hexagonal InNi3 [P63/mmc, #194]; rev-vdW-DF2; density of states within about 0.2 eV of the Fermi level 1.115 states/eV per atom; spin polarisation near the Fermi level -40.21 %; largest spin moment on one atom 0.182 μB